When chalcopyrite-type CuPN2 (biaxial ε_∥ = -1.6%, (110) plane) is calculated with r2SCAN+D3(BJ), the lowest optical phonon at the zone centre (negative if imaginary) is 114.4 cm⁻¹, the mean electronic relative permittivity is 6.053 and the long-wavelength refractive index (mean over directions) is 2.460.